Computed values

Calculations on the crystalline TaTiN2–a-HfSiO4 interface, with 4.5 O/nm² at the interface with r²SCAN (remark: a learned potential made the glass) yield a vacuum work function of the separated metal slab of 5.558 eV.
Calculations on the crystalline MoTa–a-Al2O3 interface, with 4.5 O/nm² at the interface with r²SCAN (remark: a learned potential made the glass) yield a vacuum work function of the separated metal slab of 4.968 eV and an unrelaxed work of separation of 2.011 J/m².
With r²SCAN, we obtain for the Ta3Ca–a-ZrO2 interface (remark: a learned potential made the glass) a vacuum work function of the separated metal slab of 2.935 eV and an unrelaxed work of separation of 3.447 J/m².
With r²SCAN, we obtain for the largely disordered Ba3Ru–a-HfO2 interface, with 2 O/nm² at the interface (remark: a learned potential made the glass) a vacuum work function of the separated metal slab of 2.527 eV and an unrelaxed work of separation of 2.767 J/m².
Calculations on RuTa on amorphous HfSiO4 with r²SCAN (remark: a learned potential made the glass) yield a vacuum work function of the separated metal slab of 4.089 eV and an unrelaxed work of separation of 1.857 J/m².
Calculations on the Tl3Ir–a-HfO2 interface with r²SCAN (remark: a learned potential made the glass) yield a vacuum work function of the separated metal slab of 3.537 eV and an unrelaxed work of separation of 0.350 J/m².
With r²SCAN, we obtain for the Al3Pd–a-HfO2 interface (remark: a learned potential made the glass) a vacuum work function of the separated metal slab of 4.126 eV and an unrelaxed work of separation of 2.020 J/m².
Calculations on the crystalline Zr3YC4–a-ZrO2 interface, with 2 O/nm² at the interface with r²SCAN (remark: a learned potential made the glass) yield a vacuum work function of the separated metal slab of 4.325 eV and an unrelaxed work of separation of 3.990 J/m².
Calculations on the CrRu–a-Al2O3 interface with r²SCAN (remark: a learned potential made the glass) yield a vacuum work function of the separated metal slab of 4.187 eV and an unrelaxed work of separation of 2.084 J/m².
Calculations on crystalline W3Au on amorphous Al2O3 with r²SCAN (remark: a learned potential made the glass) yield a vacuum work function of the separated metal slab of 4.882 eV and an unrelaxed work of separation of 2.243 J/m².
Calculations on CdCu on amorphous HfO2 with r²SCAN (remark: a learned potential made the glass) yield a vacuum work function of the separated metal slab of 3.975 eV and an unrelaxed work of separation of 0.668 J/m².
Calculations on the BaMg–a-HfSiO4 interface with r²SCAN (remark: a learned potential made the glass) yield a vacuum work function of the separated metal slab of 2.349 eV.